r2SCAN gives crystalline Zn3Ir on an a-HfSiO4 substrate (remark: a learned potential made the glass; this method failed its lab check) an effective work function of 4.510 eV.
r2SCAN predicts that crystalline MoTaN2 on an a-HfO2 substrate, with 7 interfacial O atoms per nm² (remark: a learned potential made the glass; this method failed its lab check) has an effective work function of 5.191 eV.
r2SCAN gives ScZr on an a-SiO2 substrate (remark: a learned potential made the glass) an effective work function of 3.521 eV, a work function of the parted electrode of 3.078 eV and a unrelaxed work of separation of 3.495 J/m².
r2SCAN gives crystalline TiZr on amorphous HfO2 (remark: a learned potential made the glass; this method failed its lab check) an effective work function of 3.727 eV.
r2SCAN predicts that Hf3Mo on an a-HfO2 substrate (remark: a learned potential made the glass; this method failed a lab check: effective work function on HfO₂) has an effective work function of 3.510 eV.
r2SCAN gives crystalline Ir3W on amorphous ZrO2 with 7 O/nm² between them (remark: a learned potential made the glass; this method failed its lab check) an effective work function of 5.503 eV.
r2SCAN predicts that In3Si on an a-HfO2 substrate (remark: a learned potential made the glass; this method failed a lab check: effective work function on HfO₂) has an effective work function of 3.964 eV.
r2SCAN gives AuZn on amorphous ZrO2 (remark: a learned potential made the glass; this method failed a lab check: effective work function on HfO₂) an effective work function of 4.035 eV.